Calculated properties

Within optB88-vdW//r2SCAN+rVV10, the reaction [C2H3O2]* + Zr(NMe2)4 → NMe2* + [C2H3O2]Zr(NMe2)3 (Zr(NMe2)4 = tetrakis(dimethylamido)zirconium) at a full inhibitor layer of acetic acid (bound by AcOH + OH* → C2H3O2* + H2O; 3.4 per nm²) on a-SiO2 (4.1 OH/nm²) (1.45 nm² cell) (remark: not checked against measurements; from a constrained structure, not a true saddle; one patch of a glass that a learned potential made; the slab has a lower form) is found to have a transition-state energy relative to the separated reactants of -1.03 eV and a transition-state energy relative to the adsorbed state of 0.27 eV.
The reaction O-H* + MoO2Cl2 → O-MoOCl2(OH)* at a full inhibitor layer of trimethoxy(propyl)silane (bound by Si(nPr)(OMe)3 + H* → SiC5H13O2* + CH4O; 1.6 per nm²) on a-Ta2O5 (4.7 OH/nm²) (1.27 nm² cell) was studied in r2SCAN+rVV10 (remark: not checked against measurements; one patch of a glass that a learned potential made; the slab has a lower form), where its transition-state energy relative to the separated reactants equals 0.26 eV, its transition-state energy relative to the adsorbed state equals 1.24 eV, its ΔETS = ETS(with inhibitor) − ETS(without inhibitor), best site on each surface equals 1.90 eV and its energy of the adsorbed products relative to the separated reactants equals -1.01 eV.
Within r2SCAN+rVV10, the reaction CoCp(CO)2 → Co(C5H5)(CO)* + CO* (CoCp(CO)2 = dicarbonyl(cyclopentadienyl)cobalt) at a full inhibitor layer of bis(dimethylamino)dimethylsilane (bound by SiMe2(NMe2)2 → SiC6H17N2* + ½ H2; 1.9 per nm²) on bare Ru(0001) (1.57 nm² cell) (remark: not checked against measurements; the inhibitors move aside, over an unknown barrier; the top may be a constrained point on the way into the layer) is found to have a transition-state energy relative to the separated reactants of -0.31 eV.
The reaction HfCl4 → HfCl3* + Cl* at a full inhibitor layer of methanesulfonic acid (bound by MeSO3H + OH* → CH3SO3* + H2O; 4.2 per nm²), less one molecule per cell, on a-HfO2 (6.7 OH/nm²) (1.19 nm² cell) was studied in ωB97M-V//r2SCAN+rVV10 (remark: not checked against measurements; one patch of a glass that a learned potential made; the reference layer relaxed to a lower form), where its transition-state energy relative to the separated reactants equals -0.65 eV, its transition-state energy relative to the adsorbed state equals 0.74 eV and its ΔETS = ETS(with inhibitor) − ETS(without inhibitor), best site on each surface equals 1.90 eV.
The reaction [C4H9S]* + Mo(cht)(CO)3 → [C4H9S]Mo(cht)(CO)2* + CO (Mo(cht)(CO)3 = tricarbonyl(cycloheptatriene)molybdenum) at a full inhibitor layer of butanethiol (bound by BuSH → C4H9S* + ½ H2; 5.6 per nm²), less one molecule per cell, on bare TiN(100) slab (1.78 nm² cell) was studied in r2SCAN+rVV10 (remark: not checked against measurements; a higher saddle may lie on the way; from a constrained structure, not a true saddle; the reference layer relaxed to a lower form; the true top may be higher), where its transition-state energy relative to the separated reactants equals 2.37 eV and its transition-state energy relative to the adsorbed state equals 2.94 eV.
Within rev-vdW-DF2//r2SCAN+rVV10, the reaction WF6 → WF5* + F* at a full inhibitor layer of acetic acid (bound by AcOH + NH2* → C2H3O2* + NH3; 4.3 per nm²) on a-Si3N4 with 4.3 NH2/nm² and 4.3 NH/nm² (1.16 nm² cell) (remark: not checked against measurements; its edge-sharing tetrahedra may be unusually reactive; one patch of a glass that a learned potential made; the slab has a lower form) is found to have a transition-state energy relative to the separated reactants of 0.03 eV, a transition-state energy relative to the adsorbed state of 0.41 eV, a ΔETS = ETS(with inhibitor) − ETS(without inhibitor), best site on each surface of 0.35 eV and an energy of the adsorbed products relative to the separated reactants of -0.59 eV.
Within rev-vdW-DF2//r2SCAN+rVV10, the reaction [C5H7O2]* + HfCp(OMe)3 → OMe* + [C5H7O2]Hf(C5H5)(OMe)2* (HfCp(OMe)3 = (cyclopentadienyl)trimethoxohafnium) at a full inhibitor layer of acetylacetone (enol) (bound by Hacac → C5H7O2* + ½ H2; 2.7 per nm²) on clean (110) facet of W (1.48 nm² cell) (remark: not checked against measurements) is found to have a transition-state energy relative to the separated reactants of 1.88 eV, a transition-state energy relative to the adsorbed state of 2.42 eV and an energy of the adsorbed products relative to the separated reactants of 0.85 eV.
The reaction Hf(OiPr)4 → C12H27HfO4* + H* (by C-H scission; Hf(OiPr)4 = tetraisopropoxohafnium) at a full inhibitor layer of aniline (bound by aniline → C6H6N* + ½ H2; 5.4 per nm²) on clean (111) facet of Cu (1.48 nm² cell) was studied in r2SCAN+rVV10 (remark: not checked against measurements; a higher saddle may lie on the way; a surface atom is drawn up, over an unknown barrier; an unconfirmed saddle; the inhibitors move aside, over an unknown barrier), where its transition-state energy relative to the separated reactants equals 1.96 eV, its transition-state energy relative to the adsorbed state equals 2.77 eV and its ΔETS = ETS(with inhibitor) − ETS(without inhibitor), best site on each surface equals 2.98 eV.
The reaction O-H* + HfCl4 → O-HfCl3* + HCl on hydroxylated monoclinic ZrO2(-111) with 4.5 bridging OH nm⁻² (1.33 nm² cell) was studied in r2SCAN+rVV10 (remark: this method missed its lab check on barriers; a higher saddle may lie on the way; an unconfirmed saddle; the saddle covers only part of the step; the saddle may be that of another motion), where its transition-state energy relative to the separated reactants equals -2.36 eV.
The reaction [C4H10O3P]* + Ru(tmm)(CO)3 → [C4H10O3P]Ru(tmm)(CO)2* + CO (Ru(tmm)(CO)3 = tricarbonyl(trimethylenemethane)ruthenium) at a full inhibitor layer of butylphosphonic acid (bound by BuPO3H2 + OH* → PC4H10O3* + H2O; 5.4 per nm²), less one molecule per cell, on a-Al2O3 (7.2 OH/nm²) (1.11 nm² cell) was studied in r2SCAN+rVV10 (remark: not checked against measurements; one patch of a glass that a learned potential made; the reference layer relaxed to a lower form; the slab has a lower form), where its transition-state energy relative to the separated reactants equals 1.13 eV, its transition-state energy relative to the adsorbed state equals 1.73 eV, its energy of the adsorbed products relative to the separated reactants equals 0.95 eV and its energy of the separated products relative to the separated reactants equals 1.24 eV.
Within optB88-vdW//r2SCAN+rVV10, the reaction Mo(CO)6 → Mo(CO)6* (between the inhibitors) at a full inhibitor layer of C6H6 (bound by C6H6 → C6H5* + ½ H2; 2.6 per nm²) on clean (110) facet of Mo (1.54 nm² cell) (remark: not checked against measurements; the inhibitors move aside, over an unknown barrier; the top may be a constrained point on the way into the layer) is found to have a transition-state energy relative to the separated reactants of 0.09 eV and a transition-state energy relative to the adsorbed state of 0.71 eV.
Within r2SCAN on r2SCAN+rVV10 geometries, the reaction Si-O + H2O → Si-OH + H-O of one molecule with one Si-O bond in vitreous Si2N2O (mean over 3 typical bonds) (remark: barely checked against measurements; a learned potential made the glass; probably about 0.2 eV too low, to judge by coupled cluster on molecules; at some sites the attacked bond doesn't fully break) is found to have a reaction barrier measured from the free molecule and the empty glass of 2.50 eV.
Within rev-vdW-DF2//r2SCAN+rVV10, the reaction [C4H12NSi]H* + Ru(EtCp)2 → [C4H12NSi]Ru(EtCp)* + EtCpH (Ru(EtCp)2 = bis(ethylcyclopentadienyl)ruthenium) at a full inhibitor layer of bis(dimethylamino)dimethylsilane (bound by SiMe2(NMe2)2 + 2 H* → SiC4H13N* + C2H7N; 2.0 per nm²) on amorphous WO3 slab with a surface OH density of 4.1 per nm², modeling the native oxide on tungsten (1.46 nm² cell) (remark: not checked against measurements; a structure isn't fully relaxed; from a constrained structure, not a true saddle; one patch of a glass that a learned potential made) is found to have a transition-state energy relative to the separated reactants of 3.99 eV and a transition-state energy relative to the adsorbed state of 4.69 eV.